DFT (LDA) run on Al1 Ga2 P3 in P3m1, (11-20) face, thickness t = 3.8 Å finished: γ_surf = 0.84 J/m2
PET-OMAD-S (machine-learned potential) run on Ag2 Cu1 In1 in P3m1, (11-20) face, thickness t = 6.0 Å finished: γ_surf = 0.79 J/m2
DFT-PBEsol run on Hf1 O4 Zr1 in I41/a, (110) face, thickness t = 5.4 Å finished: γ_surf = 1.77 J/m2
DFT-PBE run on TiTaRu2 in Fm-3m, (110) surface, 4.4 Å film finished: γ_surf = 2.14 J/m2
SevenNet-0 (machine-learned potential) run on Cu1 O1 in P42/mmc, (101) face, thickness t = 10.3 Å finished: γ_surf = 0.60 J/m2
DFT-PBE run on α-Ti in P63/mmc, (0001) surface, 4.6 Å film finished: γ_surf = 1.85 J/m2 [experiment: Ti (P63/mmc): mean surface energy 1.7 J/m²]
PBE+D3 run on Br1 Cl2 K3 in Immm, (001) face, thickness t = 20.7 Å (remark: doubtful: it includes the strain energy of another functional's geometry) finished: γ_surf = 0.38 J/m2
PET-OMAD-S (machine-learned potential) run on CdSe in Fm-3m, (110) surface, 4.0 Å film finished: γ_surf = 0.40 J/m2
PET-OMAD-S (machine-learned potential) run on Nb1 P2 Ta1 in P-6m2, (11-20) face, thickness t = 9.9 Å finished: γ_surf = 2.50 J/m2
DFT-PBE run on Mo1 Re1 S2 Te2 in Imm2, (110) face, thickness t = 5.1 Å finished: γ_surf = 0.45 J/m2
DFT-PBE run on Al1 Ga1 N2 in R3m, (11-20) face, thickness t = 4.7 Å (remark: doubtful: it includes the strain energy of another functional's geometry) finished: γ_surf = 2.10 J/m2
DFT (LDA) run on Heusler NbRu2Al, (110) face, thickness t = 8.7 Å (remark: doubtful: it includes the strain energy of another functional's geometry) finished: γ_surf = 2.92 J/m2